First-principles data

We ran r2SCAN on Li2B4O7 in I41cd and found that its electron Frohlich coupling is 2.58, its electron polaron binding is 235 meV, its electron polaron mass is 1.1 m_e, its hole Frohlich coupling is 8.47 and its mean longitudinal polar phonon is 88 meV.

We ran r2SCAN+rVV10 on CaSb2Te4 in R-3m and found that its isochoric specific heat at 298 K is 0.215 J/(g K).